[r2SCAN] Ag-Ga compound Ag3Ga2 in Pnma: ω_p = 5.56 eV, square root of the mean-square Fermi velocity = 8.37 ×10⁵ m/s, figure of merit ρ_0λ = 14.3 ×10⁻¹⁶ Ω m², plasma frequency along the direction where it is lowest = 4.72 eV, highest plasma frequency ω_p in any direction = 6.43 eV, ρλ product along the best axis = 10.2 ×10⁻¹⁶ Ω m²
[r2SCAN] Mg-Ag-In compound Mg3Ag6In2 in C2/m: ω_p = 6.16 eV, square root of the mean-square Fermi velocity = 9.83 ×10⁵ m/s, figure of merit ρ_0λ = 13.5 ×10⁻¹⁶ Ω m², plasma frequency along the direction where it is lowest = 5.64 eV, highest plasma frequency ω_p in any direction = 6.45 eV, ρλ product along the best axis = 12.1 ×10⁻¹⁶ Ω m²
[r2SCAN] MgZr4C2Bi in P-6m2: ω_p = 4.16 eV, square root of the mean-square Fermi velocity = 4.90 ×10⁵ m/s, figure of merit ρ_0λ = 15.8 ×10⁻¹⁶ Ω m², plasma frequency along the direction where it is lowest = 1.67 eV, highest plasma frequency ω_p in any direction = 4.95 eV, ρλ product along the best axis = 11.5 ×10⁻¹⁶ Ω m²
[r2SCAN] hafnium carbide (Hf6C5) in C2/m: ω_p = 3.74 eV, square root of the mean-square Fermi velocity = 5.88 ×10⁵ m/s, figure of merit ρ_0λ = 21.5 ×10⁻¹⁶ Ω m², plasma frequency along the direction where it is lowest = 3.15 eV, highest plasma frequency ω_p in any direction = 4.18 eV, ρλ product along the best axis = 17.5 ×10⁻¹⁶ Ω m²
[r2SCAN] Hf-Pd-Al compound HfPd9Al2 in P4/mmm: ω_p = 3.71 eV, square root of the mean-square Fermi velocity = 3.82 ×10⁵ m/s, figure of merit ρ_0λ = 16.2 ×10⁻¹⁶ Ω m², plasma frequency along the direction where it is lowest = 2.92 eV, highest plasma frequency ω_p in any direction = 4.04 eV, ρλ product along the best axis = 14.7 ×10⁻¹⁶ Ω m²
[r2SCAN] strontium manganese rhodium phosphide (SrMnRhP2) in I-4m2: ω_p = 2.33 eV, square root of the mean-square Fermi velocity = 3.16 ×10⁵ m/s, figure of merit ρ_0λ = 29.5 ×10⁻¹⁶ Ω m², plasma frequency along the direction where it is lowest = 1.66 eV, highest plasma frequency ω_p in any direction = 2.60 eV, ρλ product along the best axis = 23.8 ×10⁻¹⁶ Ω m²
[r2SCAN] CaScCo4 in F-43m: ω_p = 3.87 eV, square root of the mean-square Fermi velocity = 2.59 ×10⁵ m/s, figure of merit ρ_0λ = 10.8 ×10⁻¹⁶ Ω m², transport spin polarization = 27 %
[r2SCAN] V-W-Mo compound V3W2Mo3 in Immm: ω_p = 6.76 eV, square root of the mean-square Fermi velocity = 7.05 ×10⁵ m/s, figure of merit ρ_0λ = 8.06 ×10⁻¹⁶ Ω m², plasma frequency along the direction where it is lowest = 5.87 eV, highest plasma frequency ω_p in any direction = 7.21 eV, ρλ product along the best axis = 7.12 ×10⁻¹⁶ Ω m²
[r2SCAN] La-Y-Zn-In compound LaYZn2In2 in P-3m1: ω_p = 3.35 eV, square root of the mean-square Fermi velocity = 4.24 ×10⁵ m/s, figure of merit ρ_0λ = 21.7 ×10⁻¹⁶ Ω m², plasma frequency along the direction where it is lowest = 2.16 eV, highest plasma frequency ω_p in any direction = 3.81 eV, ρλ product along the best axis = 17.9 ×10⁻¹⁶ Ω m²
[r2SCAN] Co2Sc3B2N3 in I4/mmm: ω_p = 2.92 eV, square root of the mean-square Fermi velocity = 3.91 ×10⁵ m/s, figure of merit ρ_0λ = 23.8 ×10⁻¹⁶ Ω m², plasma frequency along the direction where it is lowest = 2.16 eV, highest plasma frequency ω_p in any direction = 3.24 eV, ρλ product along the best axis = 19.3 ×10⁻¹⁶ Ω m²
[r2SCAN] La-Pt-Al compound LaPt2Al2 in P4/nmm: ω_p = 4.54 eV, square root of the mean-square Fermi velocity = 4.55 ×10⁵ m/s, figure of merit ρ_0λ = 11.8 ×10⁻¹⁶ Ω m², plasma frequency along the direction where it is lowest = 2.63 eV, highest plasma frequency ω_p in any direction = 5.23 eV, ρλ product along the best axis = 8.91 ×10⁻¹⁶ Ω m²
[r2SCAN] Sr-Cu-Au-Sn compound Sr2CuAu6Sn in C2/m: ω_p = 3.98 eV, square root of the mean-square Fermi velocity = 6.58 ×10⁵ m/s, figure of merit ρ_0λ = 21.6 ×10⁻¹⁶ Ω m², plasma frequency along the direction where it is lowest = 2.79 eV, highest plasma frequency ω_p in any direction = 4.94 eV, ρλ product along the best axis = 14.5 ×10⁻¹⁶ Ω m²
[r2SCAN] Mg2IrIn in P4/mmm: ω_p = 6.48 eV, square root of the mean-square Fermi velocity = 10.0 ×10⁵ m/s, figure of merit ρ_0λ = 12.2 ×10⁻¹⁶ Ω m², plasma frequency along the direction where it is lowest = 5.91 eV, highest plasma frequency ω_p in any direction = 7.49 eV, ρλ product along the best axis = 9.41 ×10⁻¹⁶ Ω m²
[r2SCAN] La2Cu2Zn3 in C2/m: ω_p = 3.76 eV, square root of the mean-square Fermi velocity = 4.14 ×10⁵ m/s, figure of merit ρ_0λ = 16.3 ×10⁻¹⁶ Ω m², plasma frequency along the direction where it is lowest = 3.01 eV, highest plasma frequency ω_p in any direction = 4.48 eV, ρλ product along the best axis = 13.2 ×10⁻¹⁶ Ω m²
[r2SCAN] Y2Co15Cu2 in R-3m: ω_p = 3.80 eV, square root of the mean-square Fermi velocity = 3.32 ×10⁵ m/s, figure of merit ρ_0λ = 15.9 ×10⁻¹⁶ Ω m², plasma frequency along the direction where it is lowest = 3.77 eV, highest plasma frequency ω_p in any direction = 3.87 eV, ρλ product along the best axis = 15.7 ×10⁻¹⁶ Ω m²
[r2SCAN] In5Sn2 in C2/m: ω_p = 8.46 eV, square root of the mean-square Fermi velocity = 13.3 ×10⁵ m/s, figure of merit ρ_0λ = 9.51 ×10⁻¹⁶ Ω m², plasma frequency along the direction where it is lowest = 8.16 eV, highest plasma frequency ω_p in any direction = 8.81 eV, ρλ product along the best axis = 8.86 ×10⁻¹⁶ Ω m²